DFT results

formula, space group, case, theory, remark, result
In6P2AsSb3, Pmm2, "neutral In interstitial, 24-atom cell", r2SCAN meta-GGA, -, computed energy of the lowest unoccupied state relative to the highest occupied state 0.000 eV
Si8CGe7, Pmm2, "Ga substituting for Si (site 4 of 6), 1 in 16", DFT-LDA, -, computed energy of the lowest unoccupied state relative to the highest occupied state 0.000 eV
Ga₃AlBAs₅, Imm2, "substitutional Be impurity at the Al site, 1 in every 5 substituted", HSE06 hybrid DFT, -, computed energy of the lowest unoccupied state relative to the highest occupied state 0.000 eV
scheelite-type BaWO₄, -, "substitutional Na impurity at the W site, 1 in every 8 substituted", HSE06 hybrid DFT, -, computed energy of the lowest unoccupied state relative to the highest occupied state 0.000 eV; net magnetic moment of the simulation cell (spin only) 5 μB; largest on-site spin moment 0.742 μB
YSc₅N₆, P4/mmm, "substitutional Pb impurity at the Sc site (site 2 of 3), 1 in every 20 substituted", AM05, -, computed energy of the lowest unoccupied state relative to the highest occupied state 0.000 eV
In6GaNAs6, Cm, "neutral In vacancy (site 5 of 6), 42-atom cell", HSE06 hybrid DFT, "doubtful: the moment doesn't fit the electron count, so bands are partly filled on this k-mesh", computed energy of the lowest unoccupied state relative to the highest occupied state 0.000 eV; net magnetic moment of the simulation cell (spin only) 1.494 μB; largest on-site spin moment 0.128 μB
In₇P₆As, R3m, "substitutional S impurity at the P site (site 6 of 6), 16.7% S-doped", r2SCAN meta-GGA, -, computed energy of the lowest unoccupied state relative to the highest occupied state 0.000 eV
UMnO₄, Imma, "neutral Mn vacancy, 24-atom host supercell", DFT (PBEsol), -, computed energy of the lowest unoccupied state relative to the highest occupied state 0.000 eV